Calculated properties

## RbHI₂ [C2/c, #15]
r2SCAN+rVV10 results
average electron effective mass: 0.38 m_e

## Cu2GaAlTe4 [I-4]
WC results
remark: doubtful
average electron effective mass: 0.21 m_e

## ordered PbS₀.₆Te₀.₄ [C2/m, #12]
DFT-PBEsol results
remark: doubtful
average electron effective mass: 0.13 m_e

## KLi₃TiS₄ [P4̄3m, #215]
mTASK results
average electron effective mass: 2.67 m_e

## NaPtPS₂O₂ [Ima2, #46]
DFT-PBEsol results
remark: doubtful
average electron effective mass: 1.68 m_e

## Rb₃In₂I₅ [C2/m, #12]
DFT-r2SCAN results
average electron effective mass: 0.66 m_e

## AuAlO₂ [Pna2₁, #33]
DFT-r2SCAN results
average electron effective mass: 0.98 m_e

## KZnAuSe₂ [Cmme, #67]
optB88-vdW results
average electron effective mass: 0.28 m_e

## KCu₃O₂ [P2, #3]
DFT-PBEsol results
average electron effective mass: 1.26 m_e

## Y₄Te₃SeF₄ [Cm, #8]
DFT-PBEsol results
remark: doubtful
average electron effective mass: 0.42 m_e

## K2GeF6 [Fm-3m]
GLLB-SC results
average electron effective mass: 0.93 m_e

## BeCd₄SeTe₄ [R3m, #160]
DFT-PBEsol results
average electron effective mass: 0.08 m_e

## ordered Ga₀.₆Al₀.₄P₀.₆As₀.₄ [Imm2, #44]
N12 results
average electron effective mass: 0.28 m_e

## RbTl₂InBr₄ [P2/m, #10]
DFT-r2SCAN results
remark: doubtful
average electron effective mass: 0.37 m_e

## CsCuCdSe2 [Cmme]
DFT-r2SCAN results
average electron effective mass: 0.29 m_e

## Mg₂AsSbO₆ [R3̄, #148]
EV93 results
average electron effective mass: 0.45 m_e